Computed values

## peroxide O-O bond arising from self-trapping of holes (net charge +2) in low-density InGaZnO4 glass (ρ = 5.53 g·cm⁻³), within a few Å of an O site at EV, initially d(O–Zn) = 1.89, 1.91 Å and d(O–In) = 2.13 Å
r²SCAN results
remark: a learned potential made the glass; not checked against measurements, and a related check on crystals missed; a single hole may be bound too weakly; one site in one model; the holes would rather be in the valence band
effective Hubbard correlation energy U of the defect: 0.30 eV

## clean (111) surface of copper, chlorotrimethylsilane adsorbed, 0.88 nm² supercell
r²SCAN+rVV10 results
μ_cell(after adsorption) − μ_cell(before adsorption), positive for the positive end outward: 0.55 e Å
ΔWF upon adsorption: -1.12 eV
ΔE_ZPE of adsorption: -0.01 eV
entropy change on adsorption (harmonic approximation, 250 °C, 1 bar): -143 J/(mol K)

## gas-phase reaction Ti(OiPr)4 + HF → TiF(OiPr)3 + iPrOH
transition-state theory on PBE0-D3(BJ) results
remark: not checked against measurements; the reactants first form a complex; the barrier from the reactants' complex may be much higher
log10 k_eff (s⁻¹) per molecule at 100 Pa co-reactant pressure and 200 °C: 4.6
log10 k_eff (s⁻¹) per molecule at 100 Pa co-reactant pressure and 300 °C: 4.2
log10 k_eff (s⁻¹) per molecule at 100 Pa co-reactant pressure and 400 °C: 3.9

## dissociation of adsorbed CHCHCHCHC into adsorbed CHCCHCHC and H on Ni(111)
RPBE//rev-vdW-DF2 results
remark: not checked against measurements
ΔE_rxn (species adsorbed separately): -0.29 eV

## wurtzite GaN with Gd on 4.17% of the cation sites, stress-free, one quasi-random Ga46Gd2N48 cell, single domain
r²SCAN results
remark: not checked against measurements
elastic constant C11: 338 GPa
elastic constant C12: 130 GPa
elastic constant C13: 101 GPa
elastic constant C33: 365 GPa
elastic constant C44: 90 GPa

## Ge cluster model GeH2F-GeH3 undergoing Ge-Ge oxidation by HO2⁻ in water, extra explicit H2O: 3, etchant: 1 mol/L, reaction type: multistep oxidation
LC-ωPBE-D3(BJ)/SMD//B3LYP-D4 results
remark: this method missed its lab check
Gibbs free energy of association of the separated reactants into the reactant complex at 25 °C: 22.2 kJ mol⁻¹
free energy of activation from the separated reactants to the first transition state at 25 °C (Ge–O bond formation with 2 hydrogen transfers): 27.9 kJ mol⁻¹
ΔG of the adduct intermediate with respect to the separate reactants at 25 °C: -9.9 kJ mol⁻¹
ΔG(isolated reactants → TS2) at 25 °C (Ge-O forms while Ge-Ge and O-O break in TS2): 106.7 kJ mol⁻¹
ΔG(separated reactants → product complex) at 25 °C: -372.1 kJ mol⁻¹

## wurtzite Al0.67Sc0.33N with In on 8.33% of the cation sites, stress-free, one quasi-random Al28Sc16In4N48 cell
LDA results
static relative permittivity εr normal to c at constant strain: 10.09
static dielectric constant parallel to c at constant strain, ε∥^S: 13.71

## HfO2 (polar orthorhombic Pca2₁) doped with Fe on 18.8% of the cation sublattice and charge-balanced by vacancies on 4.69% of O sites, all stresses relaxed to zero, one SQS model Hf26Fe6O61, homogeneous (not domain-wall) switching with polar and spacer layers swapped
HSE06 on r²SCAN+rVV10 geometries results
remark: not checked against measurements; an electronic state is unsure
energy barrier to polarisation reversal, ΔEb: 23.1 meV per formula unit

## a-InGaO (In:Ga = 1:5), O atom (bonded to 1 In and 2 Ga; 2.72 Å from the defect) at an O vacancy (charge 0; the missing O was bonded to 3 Ga; nearest metals Ga at 1.4 Å, Ga at 1.5 Å, Ga at 2.3 Å, Ga at 2.7 Å and Ga at 3.4 Å)
r²SCAN results
remark: such values missed their lab check; a learned potential made the glass; includes a lasting rearrangement of the glass
NQCC C_Q for ¹⁷O: -6.10 MHz
asymmetry parameter of the nuclear quadrupole interaction: 0.88

## amorphous SiO2 with a surface OH density of 4.1 nm⁻², band of the Si-O stretch of OH bonded to Si (mixed with the bend of OH bonded to Si; motion of the slab's own bonds; the highest in wavenumber of 3 such; one mode per cell) at the reacting site after the step O-SiHCl2* + H2O → O-SiHCl(OH)* + HCl (earlier: SiHCl3 binds at O-H and loses Cl as HCl), cell area 1.5 nm²
rev-vdW-DF2 results
remark: one small patch, and a learned potential made the glass; the product may have lower forms
avg. bond length (stretching bonds): 1.622 Å

## Au2InGa2 in #194
r²SCAN + spin-orbit coupling results
remark: not checked against measurements
ħ²ω_p² (Drude, E ∥ a): 48.6 eV²
squared Drude plasma frequency (ħω_p)² along c: 20.5 eV²

## Cu native-oxide surrogate, Cu2O(100) with 5.6 bridging OH per square nanometer, reaction [C4H9S]* + HfCl4 → Cl* + [C4H9S]HfCl3 at a full inhibitor layer of butanethiol (bound by BuSH + OH* → C4H9S* + H2O; 5.6 per nm²), 1.43 nm² supercell
HSE06-D3(BJ)//r²SCAN+rVV10 results
remark: not checked against measurements; from a constrained structure, not a true saddle
ΔE‡ relative to the separated reactants: 3.27 eV
activation barrier relative to the adsorbed state: 3.66 eV

## α-gallium sesquioxide, P(Ga), defect charge of +2
r²SCAN results
P off-site displacement Δr: 0.16 Å

## otherwise Cl-covered Si(001)-2×1, reaction GeH4(g) → GeH3* + H* (dissociative adsorption) at the two atoms of one dimer (bare Si and bare Si), 2.36 nm² cell
RPBE//r²SCAN+rVV10 results
remark: not checked against measurements
ΔE_ads before reaction (negative if bound): -0.08 eV
reaction energy ΔE, separated reactants → product: -1.79 eV

## wurtzite AlN in P63mc, interstitial H next to interstitial N, charge -2, Cs symmetry, atom: the defect's N, with 1 N and 3 Al as neighbours
r²SCAN results
largest eigenvalue of the on-site force-constant matrix (all other atoms held fixed): 37.2 eV/Å²
on-site IFC (intermediate axis, other atoms fixed): 18.0 eV/Å²
self-force constant along the softest principal axis with the rest of the lattice frozen: 16.2 eV/Å²

## isolated neutral Fe–Ni diatomic system, lowest state found, E(AB) − E(A) − E(B)
scalar-relativistic MP2 results
remark: not checked against measurements; less sure, as one determinant describes the pair poorly
E_int at R = 0.5 Å: 1157.1 eV
E_int at R = 1.6 Å: 0.660 eV
E_int at R = 1.8 Å: 0.637 eV

## GB diffusion of self-interstitial Al in CsCl-type NiAl along the symmetric Σ5 (310) boundary with tilt axis [001]
PBEsol results
remark: not checked against measurements; a path might leave an antisite behind; may depend on the cell's width
barrier height for diffusive migration along [1-30]: 2.58 eV

## elementary step *SiCl3N(C(CH3)(NCH3))(CH3) → *SiCl2N(C(CH3)(NCH3))(CH3) + *Cl over CoSi2(111) (Si-terminated)
optB88-vdW//rev-vdW-DF2 results
remark: the same calculation in rev-vdW-DF2 missed its lab check; the saddle is mainly another motion than the bond's breaking
transition-state energy relative to the gas-phase reactant: 0.03 eV

## amorphous WO3 surface bearing 4.1 OH groups per square nanometer, a model of the native oxide on W metal, reaction Mo(NtBu)2(NMe2)2 → Mo(NtBu)2(NMe2)* + NMe2* (Mo(NtBu)2(NMe2)2 = bis(tert-butylimido)bis(dimethylamido)molybdenum), 1.46 nm² supercell
HSE06-D3(BJ)//r²SCAN+rVV10 results
remark: r2SCAN+rVV10 missed its lab check on barriers; a lower path may exist; one patch of a glass that a learned potential made
activation barrier relative to the adsorbed state: 0.19 eV
ΔE‡ relative to the separated reactants: -1.11 eV

## slab model of the monoclinic HfO2 (011) surface (P21/c, free-standing, 8 cation layers), adsorbate density 1 HF/37 Å² on each face
r²SCAN on r²SCAN+rVV10 geometries results
remark: not checked against measurements
surface energy γ (mean of both faces, relative to the crystal and free HF at 0 K): 0.46 J/m^2
energy with respect to the bulk monoclinic (P21/c) phase and isolated HF at 0 K: 134.4 meV per cation
reaction energy per HF taken up by the bare film (negative if exothermic): -3.000 eV

## Si–C bond cleavage in the SiC or SiCO cluster model Si(OH)3-CH2CH2SiH3 by HF2⁻ in aqueous solution, 3 additional explicit water molecules, 1 M etchant, direct pathway without adduct formation
r²SCAN-D4/SMD//B3LYP-D4 results
remark: this method missed its lab check; the change with temperature is unreliable
log10 k (Eyring, per bond, k in s⁻¹, 80 °C, 1 M etchant): -9.9

## W(110) with 8.0×10¹⁴ cm⁻² F adsorbed on the terrace, etch step *WF3 + *F → WF4(g) (the W is an adatom, and takes F from the terrace), 1.13 nm² surface cell
r²SCAN+rVV10 results
Bader charge of the reacting F atom in the activated complex: -0.73 e

## H-covered 4H-SiC(000-1), neutral Ga atom on Si's site, 0.98 nm² cell
rev-vdW-DF2//r²SCAN+rVV10 results
remark: r2SCAN+rVV10 missed its lab check; a state is metallic, and so sensitive to the k-mesh
segregation energy from the sixth atomic layer to the second atomic layer (negative if favourable): 0.11 eV
segregation energy from the sixth atomic layer to the fourth atomic layer (negative if favourable): 0.02 eV

## gaseous InMe(iBu), name: isobutyl(methyl)indium
ωB97X-D3(BJ) results
E_ZPE: 4.261 eV

## Ru_i in amorphous Zn2SiO4, ground-state site in each structural model, averaged over models
r²SCAN results
remark: not checked against measurements; a learned potential made the glass
charge-state transition level (4+/3+) referenced to the VBM: 0.45 eV
charge-state transition level (3+/2+) referenced to the VBM: 1.17 eV
charge-state transition level (2+/+) referenced to the VBM: 1.49 eV
charge-state transition level (+/0) referenced to the VBM: 2.25 eV

## bare Ru(0001), reaction RuCpEt(CO)2 → Ru(C5H5)Et(CO)* + CO* (RuCpEt(CO)2 = dicarbonyl(cyclopentadienyl)(ethyl)ruthenium) at a full inhibitor layer of acetylacetone (enol) (bound by Hacac → C5H7O2* + ½ H2; 2.5 per nm²), less one molecule per cell,, 1.57 nm² cell, gas at 10 Pa
transition-state theory on rev-vdW-DF2//r²SCAN+rVV10 results
remark: not checked against measurements; from a constrained structure, not a true saddle; the product can fall back, so it assumes a further step that takes 1 s; the top may be a constrained point on the way into the layer; with estimated vibrations
log10 of net reaction events per site per second at 150 °C, disregarding competing reactions: -2.3
log10 of net reaction events per site per second at 250 °C, disregarding competing reactions: -3.3
log10 of net reaction events per site per second at 350 °C, disregarding competing reactions: -5.0

## titanium monosilicide (TiSi) in #62, (100) surface plane, outer planes as cut: Si/Ti/Ti/Si at depths of 0.0/0.9/1.8/2.7 Å, axes: 6.5 × 3.6 × 5.0 Å
optB88-vdW//rev-vdW-DF2 results
remark: not checked against measurements
vacuum work function: 4.92 eV

## Si at the Σ11 (113) symmetric tilt boundary about [1-10] in fcc Al, on Al sites, solute coverage 7.56 atoms/nm²
r²SCAN + Landauer transport results
remark: this method missed its lab check on pure metals' clean boundaries; may not be converged
impurity-induced excess boundary resistance (resistance × area): 0.050 fΩ m²
area-specific resistance: 0.396 fΩ m²
mean electron reflectance: 36.3 %
Landauer conductance per unit area: 0.9161 ×10¹⁵ S/m²

## gaseous W(iPr)Cl5⁺, doublet, rearranged, cation of: pentachloro(isopropyl)tungsten
ωB97X-D3(BJ) results
stockholder (Hirshfeld) charge on W: 0.55 e
least positive chlorine partial atomic charge (Hirshfeld): 0.01 e
highest q_Hirshfeld among the Cl atoms: 0.09 e
Hirshfeld spin population on the W atom: 0.74
lowest integrated spin density on a single Cl atom (Hirshfeld partitioning): 0.01
maximum Hirshfeld Nα − Nβ on one Cl atom: 0.10

## the gas-phase dissociative electron attachment e⁻ + BMeF2 → BMeF⁻ + F
B2GP-PLYP-D3(BJ)//ωB97X-D3(BJ) results
remark: not checked against measurements
0 K thermochemical limit for the reaction: 7.10 eV

## Li2AgSn in #225, geometry optimized at the r²SCAN level
HSE06 + Boltzmann transport with a constant relaxation time results
remark: the same calculation in r2SCAN missed its lab check on Hall coefficients for a constant mean free path; the lattice has imaginary phonons at 295 K in one or more functionals
initial slope dρ_H/dB of the ordinary Hall resistivity at 295 K (negative if electron-like): 0.702 ×10⁻¹⁰ m³/C

## oxidation of the Si–H bond in Si(OH)3-H by H2O2 in aqueous solution, microsolvated by 3 additional H2O, etchant at 1 M, multistep oxidative route, not the lowest identified
ωB97M-V/SMD//B3LYP-D4 results
remark: this method missed its lab check; probably too high, as this functional overestimates saddles with a long O-O bond
overall free-energy barrier ΔG‡ (25 °C, largest climb from the reactants or any earlier minimum): 134.5 kJ mol⁻¹